| Formula | Case | Theory | Electron affinity [eV] |
|---|---|---|---|
| WS2 | sheet | HSE | 4.0 |